r²SCAN + spin-orbit coupling gives delta-Ni3Sb (a < b setting) (remark: not checked against measurements) a product ρλ of resistivity and mean free path (constant mean free path, along a) of 6.89 ×10⁻¹⁶ Ω m², a product ρλ of resistivity and mean free path (constant mean free path, along b) of 11.7 ×10⁻¹⁶ Ω m², a product ρλ of resistivity and mean free path (constant mean free path, along c) of 8.84 ×10⁻¹⁶ Ω m² and a product ρλ of resistivity and mean free path (constant mean free path, averaged over directions) of 8.74 ×10⁻¹⁶ Ω m². transition-state theory on HSE06-D3(BJ)//r²SCAN+rVV10 predicts that the reaction GeH3C4H9(g) → GeH2C4H9* + H* (dissociative adsorption) at the two atoms of one dimer (bare Si and bare Si) on (001)-oriented Si with an otherwise H-saturated 2×1 surface reconstruction (2.36 nm² supercell) (remark: r2SCAN+rVV10 missed its lab check on barriers) has a log10 of the rate constant of crossing the barrier in s⁻¹ (from the adsorbed state, 400 °C) of 10.6, a log10 of the rate constant of crossing the barrier in s⁻¹ (from the adsorbed state, 600 °C) of 11.0, a log10 of the rate constant of crossing the barrier in s⁻¹ (from the adsorbed state, 800 °C) of 11.2 and a log10 of the rate constant of crossing the barrier in s⁻¹ (from the adsorbed state, 1000 °C) of 11.4. LAK on r²SCAN geometries gives an O atom (bonded to 1 In and 3 Zn at 1.94 to 2.14 Å) in amorphous InGaZnO4 of low density (5.24 g/cm³) (defect-free, quenched sample 6) (remark: such values missed their lab check; a learned potential made the glass) a quadrupole coupling C_Q of ¹⁷O of 2.33 MHz. HSE06 on r²SCAN geometries gives the (111) extrinsic stacking fault in ZnTe [F-43m, cubic] a step in an electron's potential energy across the fault (going towards the cation face) of -0.013 eV. rev-vdW-DF2 gives the reaction NbCp(CO)4(g) + 11/3 SiH2I2(g) → NbSi2(s) + 5/3 SiI4(g) + 5/3 CH3CCH(g) + 4 CO(g) + 5/2 H2(g) + 2/3 HI(g) (remark: this method missed its lab check, putting depositions too far uphill) an electronic reaction energy of 4.56 eV, a reaction free energy with each gas at 1 bar (200 °C) of 0.62 eV, a reaction free energy with each gas at 1 bar (300 °C) of -0.14 eV and a reaction free energy with each gas at 1 bar (400 °C) of -0.89 eV. RPBE predicts that In segregated at the Σ5 (310)[001] symmetric tilt grain boundary in fcc Cu (1 solute atom per 0.81 nm²) (remark: only its sign in r2SCAN was checked against measurements) has a Rice-Wang change in the work of separation per solute atom (negative if embrittling) (solute left where the cleavage finds it) of -0.08 eV. ωB97M-V//ωB97X-D3(BJ) gives the gas-phase dissociative electron attachment e⁻ + PMe2Ph → PMePh⁻ + CH3 (remark: not checked against measurements) a thermochemical threshold energy at 0 K of 1.77 eV. PBE0-D3(BJ)/SMD//B3LYP-D4 with no outer waters and a literature proton hydration energy predicts that the aqueous acid–base equilibrium [NbO(C3H2O4)(OH)(H2O)2] ⇌ H⁺ + [NbO(C3H2O4)(OH)2(H2O)]⁻ (ligand, in any protonation state: malonate) (remark: the same calculation in ωB97M-V/SMD missed its lab check; the method's mean absolute error on like measurements is 4.1 log units) has a pKa at 25 °C of -0.4. rev-vdW-DF2 gives pseudomorphic Nb on monolayer MoS2 (remark: the same calculation in r2SCAN+rVV10 missed its lab check on wetting) an energy per atom to add monolayer 1 from the unstrained bulk metal (negative if it wets) of 1.60 eV, an energy per atom to add monolayer 2 from the unstrained bulk metal of -0.06 eV, an energy per atom to add monolayer 3 from the unstrained bulk metal of 0.03 eV and a change in surface energy from the first monolayer, against the bulk metal of 2.95 J/m². r²SCAN+rVV10 gives orthorhombic Pca2_1 Hf0.5Zr0.5O2 with Al and Si on 6.25% and 3.12% of the cation sites and compensating V_O on 1.56% of the O sites (stress-free, single Zr15Hf14Al2SiO63 special quasirandom structure, collective polarization reversal through the Pbcm intermediate with oxygen crossing the cation planes) (remark: this method missed its lab check; the polar phase is strongly distorted; real films switch at far lower fields) an intrinsic coercive field from the path's steepest slope (forward) of 15.0 MV/cm and an intrinsic coercive field from the path's steepest slope (backward) of 35.4 MV/cm. PBE0-D3(BJ)//ωB97X-D3(BJ) gives the gas-phase dissociative ionization e⁻ + GeCl2(PMe3) → GeCl2⁺ + PMe3 + 2 e⁻ (remark: not checked against measurements) a thermochemical threshold energy at 0 K of 11.28 eV. HSE06 + Boltzmann transport with a constant relaxation time predicts that YRh3B2 [P6/mmm] (r2SCAN structure) (remark: the same calculation in r2SCAN missed its lab check on Hall coefficients for a constant mean free path; a component's sign depends on the scattering that is assumed; so anisotropic that a polycrystal's value can lie far from the mean) has an ordinary weak-field Hall coefficient at 295 K (negative if electron-like) (field along a) of 2.50 ×10⁻¹⁰ m³/C, an ordinary weak-field Hall coefficient at 295 K (negative if electron-like) (field along c) of 1.82 ×10⁻¹⁰ m³/C and an ordinary weak-field Hall coefficient at 295 K (negative if electron-like) (averaged over directions) of 2.27 ×10⁻¹⁰ m³/C. B2GP-PLYP-D3(BJ)//ωB97X-D3(BJ) predicts that the InCl + Cl⁺ + 2e⁻ channel in the electron ionization of gas-phase InCl2 (remark: not checked against measurements) has a thermochemical threshold energy at 0 K of 14.64 eV. PBEsol predicts that antipolar orthorhombic Pbca Hf0.5Zr0.5O2 with a scandium cation fraction of 6.25% and a compensating oxygen-vacancy concentration of 1.56% of O sites (Hf15Zr15Sc2O63 SQS supercell, one configuration, matched to the polar phase's (111) plane at -2% biaxial strain, own lowest-energy orientation) (remark: not checked against measurements) has a shortest edge of the pseudocubic cell of 4.981 Å, a middle edge of the pseudocubic cell of 5.033 Å and a longest edge of the pseudocubic cell of 5.185 Å. r²SCAN ΔSCF on r²SCAN+rVV10 geometries predicts that a surface O atom (bonded to 2 Al, and to Al of the adsorbate; accepting an H bond from O; 0.1 Å above the adsorbate-free surface's top heavy atom) beside the adsorbed product of the step O-H* + AlEt3 → O-AlEt2* + C2H6 on hydroxylated alpha-phase Al2O3 (0001) with 15.3 × 10¹⁴ bridging OH groups per cm² (0.73 nm⁻² coverage) (remark: its lab check passed, but had no case like this; the product may have lower forms) has a core-level O 1s binding energy (from the vacuum level of the adsorbate-free surface, calibrated to one measured line) of 534.05 eV, a core-level O 1s binding-energy shift (relative to the substrate's own line) of -0.19 eV, an initial-state part of the O 1s shift (relative to the substrate's own line) of -0.45 eV and a final-state (screening) part of the O 1s shift (relative to the substrate's own line) of 0.26 eV. ωB97M-V//ωB97X-D3(BJ) predicts that the NiCl(OH2)⁺ + Cl + 2e⁻ channel in electron ionization of gaseous NiCl2(OH2) (remark: not checked against measurements) has a thermochemical threshold energy at 0 K of 11.39 eV.